DFT (PBEsol) gives Hf migration by the interstitial mechanism in α-quartz GeO2 (space group P3121) (path: the lowest for long-range travel along one line, charge +4) (remark: a rival form or path lies close; not checked against measurements) a lowest eigenvalue of the saddle-point elastic dipole tensor relative to the orientation-averaged ground state (positive for lattice expansion) of -4.1 eV, a middle eigenvalue of ΔP = P_saddle − ⟨P_ground state⟩, with ⟨ ⟩ the average over orientations (positive for lattice expansion) of -1.8 eV and a largest principal value of the saddle-point elastic dipole tensor relative to the orientationally averaged ground-state dipole tensor (positive for lattice expansion) of 6.9 eV.